Computed values

crystal, case, theory, remark, result
alpha-quartz SiO2, "Na–Zr complex (Na_i–Zr_Si), charge 0, spin 1/2, about C1 symmetry, nucleus: O with 1 Si at 1.59 Å, 1 Zr at 2.06 Å and 1 Na at 2.25 Å, 2.06 Å from the atom with the most spin", DD-PBE0 on HSE06 geometries, this charge is never the stable one, isotropic ¹⁷O hyperfine constant A_iso -1.02 MHz; anisotropic ¹⁷O hyperfine coupling constant b (A∥ = a + 2b) -3.59 MHz; eQV_zz/h at the ¹⁷O nucleus -2.93 MHz; Voronoi atomic spin population ρ 0.053 electrons
the reaction Al(CH3CH(CH2)CH3)Cl* → Al(CH3CH(CH2)CH3)* + Cl* on Al/Cu-terminated θ-CuAl2(101), -, RPBE//rev-vdW-DF2, -, activation barrier relative to the adsorbed reactant 0.34 eV
interstitial W atom in hydrogenated amorphous silicon containing 10 at.% hydrogen, average of the lowest-energy sites of the cells, DD-PBE0 on r2SCAN geometries, not checked against measurements; a learned potential made the glass; charge or spin leaves the guest in some cells; an electronic state is unsure, E(+2/+1) - E_VBM 0.16 eV
sapphire (Al2O3), "Zr–Ca complex (Zr_Al–Ca_Al), charge +2, spin 1, about C1 symmetry, nucleus: O with 4 Al at 1.87 to 2.19 Å and 1 O at 2.14 Å, with the most spin, mean of 2 alike", DD-PBE0 on HSE06 geometries, -, isotropic ¹⁷O hyperfine constant A_iso -32.1 MHz; anisotropic ¹⁷O hyperfine coupling constant b (A∥ = a + 2b) -42.1 MHz; eQV_zz/h at the ¹⁷O nucleus -8.87 MHz; Voronoi atomic spin population ρ 0.510 electrons